Computed values

* bare CoSi2(111), ending in a Si-Co-Si trilayer, surface Co atom (bonded to 7 Si, and to 2 C of the adsorbate; 0.4 Å below the adsorbate-free surface's top heavy atom) beside intact adsorbed CpH, coverage 0.91 per nm²: r²SCAN ΔSCF on r²SCAN+rVV10 geometries (remark: its lab check passed, but had no case like this) Co 2p3/2 CLS relative to the substrate component -0.10 eV, initial-state contribution to the substrate-referenced cobalt 2p3/2 binding-energy shift 0.01 eV, Co 2p3/2 core-level shift from the substrate line (final-state part only) -0.11 eV
* pristine Co(0001), surface Co atom (bonded to 9 Co, and to Ru of the adsorbate; 0.1 Å below the adsorbate-free surface's top heavy atom) beside the adsorbed product of the step Ru(dmbd)(CO)3 → Ru(dmbd)(CO)2* + CO* (dmbd = 2,3-dimethylbutadiene), coverage = 1.19/nm2: r²SCAN ΔSCF on r²SCAN+rVV10 geometries (remark: its lab check passed, but had no case like this; the product may have lower forms; about the mean of a spin-split line) Co 2p3/2 CLS relative to the substrate component 0.03 eV, initial-state contribution to the substrate-referenced cobalt 2p3/2 binding-energy shift 0.05 eV, Co 2p3/2 core-level shift from the substrate line (final-state part only) -0.02 eV